DFT results

Ca₂Cd₂SiGe (space group Imma)
functional: r2SCAN
average distance from Si to its 9 nearest neighbors: 3.004 angstrom

V₃W (space group Fm3̄m)
functional: SOGGA
lowest Γ-point phonon frequency excluding acoustic modes (imaginary reported as negative): 210.5 cm⁻¹

Pb5Si2C (space group P3m1)
functional: LAK
atomic volume: 30.7 Å3/atom

ZnCd₂S₂Se (space group Imm2)
functional: HSE06
computed min. direct gap: 2.022 eV

Al₄NiZn₃ (space group P4/mmm)
functional: HSE06
N(E) within ~0.2 eV of EF: 0.305 states/eV per atom

Ta₅C₂Ge₂Sn (space group R3m)
functional: r2SCAN
N(E) within ~0.2 eV of EF: 0.629 states/eV per atom

cinnabar-type HgSe
functional: PBEsol
density ρ: 9.170 g cm⁻³
average nearest-neighbor distance: 2.538 angstrom
length of lattice vector a: 4.258 angstrom
lattice parameter c: 9.672 angstrom
average of the 2 shortest interatomic distances from the Se site: 2.538 angstrom
measured: HgSe (tiemannite, F-43m): density 8.266 g/cm³

Y₂AlInO₆ (space group P2₁/c)
functional: r2SCAN
remark: without LO-TO splitting
highest-frequency Γ mode without LO–TO splitting: 667 cm⁻¹

SrGeNb₂O₈ (space group C2/m), ε_biax = -3% in the (001) plane
functional: rev-vdW-DF2
atomic volume: 14.5 Å3/atom

SnGe2Te6 (space group C2/c)
functional: r2SCAN
remark: doubtful
mean high-frequency relative permittivity: 10.48
zero-frequency electronic refractive index (directional average): 3.238

Ba₂Mg₂As₂O (space group I4/mmm)
functional: r2SCAN
effective mass of electrons: 0.22 m_0

Zr2Ta2CoIrSi4 (space group C222)
functional: HSE06
N(E) within ~0.4 eV of EF: 0.488 states/eV per atom
spin polarisation near the Fermi level: 14.02 %
highest spin moment of any atom: 1.837 Bohr magnetons